single S-for-Rh substitution 0.8 Å deep in Si-terminated RhSi(011) (MnP prototype), b < a < c setting, S relaxes off-site / RPBE on rescaled rev-vdW-DF2 geometries (remark: the same calculation in rev-vdW-DF2 missed its lab check on pure metals) / reaction energy for substituting S for Rh, consuming H2S(g) and releasing H2(g) and Rh(s) 1.79 eV / impurity segregation energy, E(this site) − E(same site type 3.3 Å deep) -1.40 eV
stepped Ru(10-15) with one Ru atom at a depth of 3.9 Å replaced by Sb / r2SCAN+rVV10 on rescaled rev-vdW-DF2 geometries (remark: the same calculation in rev-vdW-DF2 missed its lab check on pure metals) / ΔE for host + SbH3(g) → host with Sb in place of one Ru + 3/2 H2(g) + Ru(s) -0.60 eV
W on Ni's site in amorphous Ni60Nb40, mean over sites / r2SCAN (remark: not checked against measurements; a learned potential made the glass; only 2 sites gave a value) / ΔE_sub, reference: bulk W, bulk Ni 1.34 eV
substitutional W impurity at a lattice site 3.9 Å beneath the (100) surface of Pd / r2SCAN+rVV10 on rescaled rev-vdW-DF2 geometries (remark: the same calculation in rev-vdW-DF2 missed its lab check on pure metals) / substitutional formation energy E_form (W supplied by solid tungsten, Pd removed to solid palladium) -1.43 eV
one bromine atom incorporated on the tungsten sublattice of tetragonal WSi2 at 5.1 Å below the silicon-terminated (112) face / BEEF-vdW on rescaled rev-vdW-DF2 geometries (remark: the same calculation in rev-vdW-DF2 missed its lab check on pure metals; metastable, as a structure with a displaced host atom lies lower) / reaction energy for substituting Br for W, consuming HBr(g) and yielding ½ H2(g) and W(s) 7.24 eV
As substituting for one Al atom in the outermost atomic layer of Al-terminated Al3Ta(110) / BEEF-vdW on rescaled rev-vdW-DF2 geometries (remark: the same calculation in rev-vdW-DF2 missed its lab check on pure metals) / ΔE for host + AsH3(g) → host with As in place of one Al + 3/2 H2(g) + Al(s) -1.02 eV / impurity segregation energy, E(this site) − E(same site type 5.3 Å deep) -1.34 eV
Si-terminated IrSi(011) slab with Sb substituted at one Si site 1.5 Å below the surface, indexed with b < a < c / r2SCAN+rVV10 on rescaled rev-vdW-DF2 geometries (remark: the same calculation in rev-vdW-DF2 missed its lab check on pure metals; metastable, as the impurity lies lower away from the site) / ΔE for host + SbH3(g) → host with Sb in place of one Si + 3/2 H2(g) + Si(s) 0.21 eV
Al-terminated RuAl(100) slab with F substituted at one Al site 5.8 Å below the surface / BEEF-vdW on rescaled rev-vdW-DF2 geometries (remark: the same calculation in rev-vdW-DF2 missed its lab check on pure metals) / reaction energy for substituting F for Al, consuming HF(g) and yielding ½ H2(g) and Al(s) 5.79 eV
F substituting for one Si atom in the outermost atomic layer of Si-terminated NiSi2(111), F shifts off the site during geometry optimization / RPBE on rescaled rev-vdW-DF2 geometries (remark: the same calculation in rev-vdW-DF2 missed its lab check on pure metals) / reaction energy for substituting F for Si, consuming HF(g) and yielding ½ H2(g) and Si(s) 1.10 eV / impurity segregation energy, E(this site) − E(same site type 4.6 Å deep) -0.89 eV
substitutional Cu at the Mo site 2.4 Å below the Si-terminated (10-11) surface of hexagonal MoSi2 / r2SCAN+rVV10 on rescaled rev-vdW-DF2 geometries (remark: the same calculation in rev-vdW-DF2 missed its lab check on pure metals) / substitutional formation energy E_form (Cu supplied by solid copper, Mo removed to solid molybdenum) 2.26 eV / impurity segregation energy, E(this site) − E(same site type 4.6 Å deep) -0.73 eV
stepped Rh(211) with one Rh atom at a depth of 2.2 Å replaced by Ag / r2SCAN+rVV10 on rescaled rev-vdW-DF2 geometries (remark: the same calculation in rev-vdW-DF2 missed its lab check on pure metals; the slab may have a lower magnetic state) / substitutional formation energy E_form (Ag supplied by solid silver, Rh removed to solid rhodium) 0.97 eV / impurity segregation energy, E(this site) − E(same site type 4.5 Å deep) -0.21 eV
arsenic substituting for a single nickel atom 3.8 Å beneath the nickel-terminated (100) surface of delta-Ni2Si, b < a < c setting, As relaxes off-site / r2SCAN+rVV10 on rescaled rev-vdW-DF2 geometries (remark: the same calculation in rev-vdW-DF2 missed its lab check on pure metals; the clean slab may be magnetic; a host atom moved far off its site) / reaction energy for substituting As for Ni, consuming AsH3(g) and releasing 3/2 H2(g) and ferromagnetic Ni(s) 1.21 eV
Ir_Ti defect 1.8 Å beneath the Si-terminated (111) surface of C54-TiSi2, axes chosen so that a < b < c / rev-vdW-DF2 (remark: this method missed its lab check on pure metals; the clean surface is partly reconstructed) / substitutional formation energy E_form (Ir supplied by solid iridium, Ti removed to solid titanium) 0.84 eV / impurity segregation energy, E(this site) − E(same site type 4.7 Å deep) -0.18 eV
Hf in place of one Al atom in the top plane of the Al/Co-terminated CoAl(110) surface / rev-vdW-DF2 (remark: this method missed its lab check on pure metals) / substitutional formation energy E_form (Hf supplied by solid hafnium, Al removed to solid aluminum) -0.09 eV / impurity segregation energy, E(this site) − E(same site type 4.1 Å deep) -0.60 eV
substitutional In at the Rh site 0.2 Å below the Al/Rh-terminated RhAl(110) surface, In shifts off the site during geometry optimization / BEEF-vdW on rescaled rev-vdW-DF2 geometries (remark: the same calculation in rev-vdW-DF2 missed its lab check on pure metals) / ΔE for host + InH3(g) → host with In in place of one Rh + 3/2 H2(g) + Rh(s) -0.94 eV / impurity segregation energy, E(this site) − E(same site type 4.3 Å deep) -2.96 eV
Mo in place of one Al atom 2.3 Å below the Al-terminated θ-CuAl2(001) surface / RPBE on rescaled rev-vdW-DF2 geometries (remark: the same calculation in rev-vdW-DF2 missed its lab check on pure metals) / substitutional formation energy E_form (Mo supplied by solid molybdenum, Al removed to solid aluminum) 0.92 eV / impurity segregation energy, E(this site) − E(same site type 4.7 Å deep) 0.24 eV